Formula; System; Functional; Remark; Result
the Si-terminated fluorite CoSi2(111) / 8.2 H atoms per nm² / Si-terminated fluorite CoSi2(111) junction; listed from the bottom up, close-packed rows parallel, the two leads aligned; r²SCAN; an idealized interface; "average Bader charge of H atoms in the interlayer -0.44 e; minimum H-Si internuclear distance 1.64 angstrom; minimum H-Co internuclear distance 1.59 angstrom"
Cu/H/Cu sandwich with fcc (111) leads and an H coverage of 12 atoms/nm²; stacking from bottom to top, close-packed rows parallel, leads aligned; r²SCAN; an idealized interface; "average Bader charge of H atoms in the interlayer -0.28 e; minimum H-Cu internuclear distance 1.76 angstrom"